Computed values

Crystal, Symmetry, Case, Method, d_min(N–N) [Å], Closest N···Co contact [Å], Closest N···Si contact [Å], d_min(Co–Co) [Å], Closest Co···Si contact [Å], d_min(Si–Si) [Å]
cobalt monosilicide, P2₁3, "nitrogen atoms inserted at random interstitial positions, 6.2 per 100 lattice sites, begun with parallel moments", DFT-PBEsol, 2.74, 1.81, 1.70, 2.45, 2.13, 2.43